Computed values

| Compound | Symmetry | Theory | Remark | Result |
|---|---|---|---|---|
| SrCdO₂ | Fd-3m | DFT-r2SCAN | - | elastic shear modulus 43 GPa; modulus of elasticity in tension 114 GPa |
| (113) HfWRe₂N₆ surface | C222₁ | DFT-r2SCAN | may be polar | surface energy 2.41 J/m2 |
| RbPr₂LuRe₂O₁₂ | C2/c | DFT-r2SCAN | - | formation energy per atom -2.57 eV per atom |
| CuNbO₃ | R3c | a switching path (energies and Berry phases in r2SCAN) | - | ideal switching field 1.0 MV/cm |
| AgMg2AlS4 | Pmn21 | DFT-r2SCAN | - | density 2.94 g/cm³; decomposition energy ΔEd (compound minus competing phases) 7 meV/atom; E_coh per atom 4.00 eV per atom |
| CaY₂O₄ | Fd-3m | DD-RSH-CAM with spin-orbit coupling | - | theoretical VBM–CBM gap 7.36 eV |
| FeB₂O₄ | I-4 | r2SCAN+U | - | elastic shear modulus 76 GPa; modulus of elasticity in tension 201 GPa |
| (100) Cu₂SiO₃ surface | Cmc2₁ | DFT-r2SCAN | - | E_vac − E_VBM 4.90 eV |